{"formula": "monoclinic YScSi₂O₇", "sg": "C2", "xc": "PET-MAD-S 1.6 (machine-learned potential)", "volume [Å³ per atom]": 12}
{"formula": "cubic YAl₃N₄", "sg": "P4̄3m", "case": "under 4 GPa pressure", "xc": "DFT (PBEsol)", "volume [Å³ per atom]": 12}
{"formula": "orthorhombic Ag₅CuSn₂", "sg": "Pmm2", "case": "uniaxial strain ∥ [010]: +0.5%", "xc": "r2SCAN+D3(BJ)", "calculated band gap [eV]": 0.0}
{"formula": "tetragonal Rb₂Cr₄O₉", "sg": "P4₂/m", "xc": "DFT (r2SCAN)", "magnetic moment [μB per atom]": 0.5}
{"formula": "orthorhombic YCuNi₄", "sg": "Cmmm", "xc": "DFT (PBE)", "density of states within about 0.2 eV of the Fermi level [states/eV per atom]": 0.922}
{"formula": "tetragonal Hf₂TiSiO₈", "sg": "I4̄m2", "xc": "DFT (r2SCAN)", "electron effective mass [electron masses]": 1.75}
{"formula": "tiemannite (mercury(II) selenide)", "case": "(001) biaxial strain, ε = +0.75%", "xc": "r2SCAN+SOC", "energy relative to the unstrained cell [meV/atom]": 0.343, "mean in-plane stress, positive in tension [GPa]": 0.261}
{"formula": "triclinic Li₂Ga₂SiGe₃O₁₂", "sg": "P1", "xc": "MACE-MPA-0 (machine-learned potential)", "shear modulus (Hill average) [GPa]": 38.22, "Young's modulus (Hill average) [GPa]": 101.6, "Poisson's ratio (Hill average)": 0.329, "longitudinal speed of sound in a polycrystal [km/s]": 5.885, "transverse speed of sound in a polycrystal [km/s]": 2.969, "elastic Debye temperature [K]": 441.4}